Calculated properties

With ωB97M-V//ωB97X-D3(BJ), we obtain for gaseous ZrCpBr2 (name: dibromo(cyclopentadienyl)zirconium) (remark: not checked against measurements; spin-contaminated) a vertical electron affinity of 0.83 eV.
Calculations on gaseous MoI2 (name: molybdenum diiodide) with CCSD(T)//ωB97X-D3(BJ) (remark: not checked against measurements; probably a little low, as the bonds to iodine come out too short) yield a vertical electron affinity of 2.19 eV and a vertical photodetachment energy of the anion of 2.90 eV.
Calculations on gaseous WF (name: tungsten monofluoride) with r²SCAN-D4//ωB97X-D3(BJ) (remark: not checked against measurements) yield a vertical electron affinity of 0.98 eV, an AEA of 0.97 eV and a vertical photodetachment energy of the anion of 1.03 eV.
With B2GP-PLYP-D3(BJ)//ωB97X-D3(BJ), we obtain for gaseous ZnClI (name: chloroiodozinc) (remark: not checked against measurements; probably a little low, as the bonds to iodine come out too short) a vertical electron affinity of 0.32 eV and a vertical photodetachment energy of the anion of 2.30 eV.
Calculations on gaseous SiCl2I2 (name: dichlorodiiodosilane) with r²SCAN-D4//ωB97X-D3(BJ) (remark: not checked against measurements) yield a vertical electron affinity of 0.42 eV, an AEA of 1.70 eV and a vertical photodetachment energy of the anion of 2.78 eV.
With CCSD(T)//ωB97X-D3(BJ), we obtain for gaseous MnI(CO)2 (name: dicarbonyliodomanganese) (remark: not checked against measurements; probably a little low, as the bonds to iodine come out too short) a vertical electron affinity of 1.20 eV and a vertical photodetachment energy of the anion of 2.23 eV.
Calculations on gaseous ZrH2F (name: fluorodihydridozirconium) with CCSD(T)//ωB97X-D3(BJ) (remark: not checked against measurements; spin-contaminated) yield a vertical electron affinity of 0.67 eV.
Calculations on gaseous MoO2I (name: iododioxomolybdenum) with B2GP-PLYP-D3(BJ)//ωB97X-D3(BJ) (remark: not checked against measurements; probably a little low, as the bonds to iodine come out too short) yield a vertical electron affinity of 1.95 eV.
Calculations on gaseous FeF(CO) (name: carbonylfluoroiron) with ωB97M-V//ωB97X-D3(BJ) (remark: not checked against measurements; spin-contaminated) yield a vertical electron affinity of 1.09 eV, an AEA of 1.26 eV and a vertical photodetachment energy of the anion of 1.50 eV.
With CCSD(T)//ωB97X-D3(BJ), we obtain for gaseous Zr(NH2) (name: amidozirconium) (remark: not checked against measurements; a ground state's spin is unsure; not a one-electron transition, so may not be a spectrum's first strong band) a vertical electron affinity of 0.36 eV.
With ωB97M-V//ωB97X-D3(BJ), we obtain for gaseous Sn(O2CH) (name: (formato)tin) (remark: not checked against measurements; spin-contaminated) a vertical electron affinity of 0.50 eV.
With CCSD(T)//ωB97X-D3(BJ), we obtain for gaseous LaCl2I (name: dichloroiodolanthanum) (remark: not checked against measurements; probably a little low, as the bonds to iodine come out too short) a vertical electron affinity of 1.52 eV and a vertical photodetachment energy of the anion of 1.72 eV.
Calculations on gaseous Ir(CO) (name: carbonyliridium) with ωB97M-V//ωB97X-D3(BJ) (remark: not checked against measurements; unsure, as CCSD(T) disagrees; includes a large, rough spin-orbit shift) yield a vertical electron affinity of 0.79 eV, an AEA of 0.89 eV and a vertical photodetachment energy of the anion of 1.00 eV.
Calculations on gaseous CrO2Me2 (name: dimethyldioxochromium) with r²SCAN-D4//ωB97X-D3(BJ) (remark: not checked against measurements) yield a vertical electron affinity of 1.71 eV and an AEA of 2.30 eV.
Calculations on gaseous CoI (name: cobalt monoiodide) with B2GP-PLYP-D3(BJ)//ωB97X-D3(BJ) (remark: not checked against measurements; an electronic state is unsure; probably a little low, as the bonds to iodine come out too short) yield a vertical electron affinity of 0.78 eV.
Calculations on gaseous GeMeI2 (name: diiodo(methyl)germanium) with ωB97M-V//ωB97X-D3(BJ) (remark: not checked against measurements; probably a little low, as the bonds to iodine come out too short) yield a vertical electron affinity of 2.23 eV and a vertical photodetachment energy of the anion of 3.55 eV.
Calculations on gaseous CoI(CO) (name: carbonyliodocobalt) with CCSD(T)//ωB97X-D3(BJ) (remark: not checked against measurements; probably a little low, as the bonds to iodine come out too short) yield a vertical electron affinity of 1.74 eV and a vertical photodetachment energy of the anion of 2.21 eV.
With ωB97M-V//ωB97X-D3(BJ), we obtain for gaseous LaF2 (name: lanthanum difluoride) (remark: not checked against measurements) a vertical electron affinity of 0.95 eV.
With PBE0-D3(BJ)//ωB97X-D3(BJ), we obtain for gaseous SiOI2 (name: diiodooxosilicon) (remark: not checked against measurements) a vertical electron affinity of 0.95 eV, an AEA of 2.27 eV and a vertical photodetachment energy of the anion of 3.16 eV.
Calculations on gaseous Ir(thd) (name: (2,2,6,6-tetramethyl-3,5-heptanedionato)iridium) with B2GP-PLYP-D3(BJ)//ωB97X-D3(BJ) (remark: not checked against measurements; spin-contaminated) yield a vertical electron affinity of 0.10 eV.
Calculations on gaseous TaI (name: tantalum monoiodide) with ωB97M-V//ωB97X-D3(BJ) (remark: not checked against measurements; includes a large, rough spin-orbit shift; a ground state's spin is unsure; not a one-electron transition, so may not be a spectrum's first strong band; probably a little low, as the bonds to iodine come out too short) yield a vertical electron affinity of 1.79 eV.
With ωB97M-V//ωB97X-D3(BJ), we obtain for gaseous Ir(CO)(PH3) (name: carbonyl(phosphine)iridium) (remark: not checked against measurements; unsure, as CCSD(T) disagrees; includes a large, rough spin-orbit shift) a vertical electron affinity of 0.42 eV and an AEA of 0.86 eV.
With r²SCAN-D4//ωB97X-D3(BJ), we obtain for gaseous SnBrI2 (name: bromodiiodotin) (remark: not checked against measurements; probably a little low, as the bonds to iodine come out too short) a vertical electron affinity of 3.06 eV and a vertical photodetachment energy of the anion of 3.95 eV.
Calculations on gaseous SnH2I (name: dihydridoiodotin) with PBE0-D3(BJ)//ωB97X-D3(BJ) (remark: not checked against measurements; probably a little low, as the bonds to iodine come out too short) yield a vertical electron affinity of 1.87 eV and a vertical photodetachment energy of the anion of 2.96 eV.